Simulation summary

| crystal | symmetry | case | method | remark | E_vac − E_VBM [eV] |
|---|---|---|---|---|---|
| GeSb2SeTe3 | R3m, #160 | sheet, 1-layer | rev-vdW-DF2 | doubtful | 5.25 |